Calculated properties

| compound | symmetry | case | functional | result |
|---|---|---|---|---|
| KNa2TlBr3Cl | Pm | - | SCAN | electron effective mass 0.75 m0 |
| tetragonal CaPdAl6 | P4/mmm | biaxial ε_∥ = -0.8%, (001) plane | r2SCAN meta-GGA | V/N 19 Å³/atom |
| trigonal SrHfP2O8 | P-3m1 | - | r2SCAN meta-GGA | m_h* (harmonic average over directions) 2.125 m0 |
| Ga5P4Sb | I-4m2 | - | optB88-vdW | electron effective mass 0.05 m0 |
| Sr2CaMg6N6 | P-31m | - | r2SCAN meta-GGA | m_h* (harmonic average over directions) 0.560 m0; maximum phonon frequency at Γ (simulation cell) 527.8 cm^-1; energy of mixing ΔE_mix (reference states: SrMg2N2 and CaMg2N2, both in space group P-3m1) 8.564 meV per atom |
| tetragonal LaAgO | P4/nmm | - | DFT-LDA | incompressibility 74 GPa |
| monoclinic CdN6 | C2 | ε_[100] = +1.2%, uniaxial | r²SCAN+SOC | V/N 14 Å³/atom |
| rhombohedral Mg3Nb2 | R-3m | - | SevenNet-l3i5 (machine-learned potential) | V/N 21 Å³/atom |